Computed values

orthorhombic FeV11 [Immm] / DFT (PBEsol) / frequency of the lowest Γ-point optical mode (negative values denote imaginary frequencies): 145.2 cm⁻¹
Li4V4Os4Sn3Pb [P-43m] / DFT (r2SCAN) / formation energy per atom: -0.17 eV atom⁻¹